Calculated properties

harmonic transition-state theory on optB88-vdW//rev-vdW-DF2 gives the HCHO* → HCO* + H* step on the (111) facet of Rh precovered with 1.3 hfac per nm² (1.57 nm² cell, hfac: hexafluoroacetylacetonate) (remark: the same calculation in rev-vdW-DF2 missed its lab check on clean surfaces' barriers; any barrier to entering the layer is left out) a log10(reaction probability per collision from the gas) at 300 °C, site blocking by the layer ignored of 0.0.

harmonic transition-state theory on optB88-vdW//rev-vdW-DF2 predicts that N2H4* → NH2NH* + H* on Mo(110) precovered with 1.8 CH2CHCHCH2/nm² (in-plane cell area 1.12 nm²) (remark: the same calculation in rev-vdW-DF2 missed its lab check on clean surfaces' barriers; the layer has a lower arrangement that the search missed; any barrier to entering the layer is left out) has a log10(reaction probability per collision from the gas) at 300 °C, site blocking by the layer ignored of 0.0.

harmonic transition-state theory on r²SCAN+rVV10//rev-vdW-DF2 gives the reaction RuOF4* → RuOF3* + F* on Ru(0001) precovered with 11.8 Si per nm² (1.02 nm² cell) (remark: the same calculation in rev-vdW-DF2 missed its lab check on clean surfaces' barriers; the layer has a lower arrangement that the search missed; the surface itself rearranges; may be too fast, as any rise to the separated fragments isn't counted; further bonds break past the saddle) a base-10 logarithm of the reactive sticking coefficient at 300 °C of 0.0.

harmonic transition-state theory on rev-vdW-DF2 predicts that the reaction Ir(EtCp)(cod)* → Ir(cod)* + (EtCp)* on Ir(211) precovered with 7.7 CO per nm² (1.82 nm² cell, cod: 1,5-cyclooctadiene) (remark: this method missed its lab check on clean surfaces' barriers; any barrier to entering the layer is left out; DFT didn't follow the whole path; may be too fast, as any rise to the separated fragments isn't counted) has a log10(reaction probability per collision from the gas) at 300 °C, site blocking by the layer ignored of 0.0.

harmonic transition-state theory on rev-vdW-DF2 gives Co(CH2CHCH2)(CO)3* → Co(CH2CHCH2)(CO)2* + CO* on CoSi2(111) with Si termination and a N(CH3)2 precoverage of 2.7 per nm² (in-plane cell area 1.49 nm²) (remark: this method missed its lab check on clean surfaces' barriers; the path may rise further; any barrier to entering the layer is left out; only an estimate, as no saddle converged; may be too fast, as any rise to the separated fragments isn't counted) a log10(reaction probability per collision from the gas) at 300 °C, site blocking by the layer ignored of -3.5.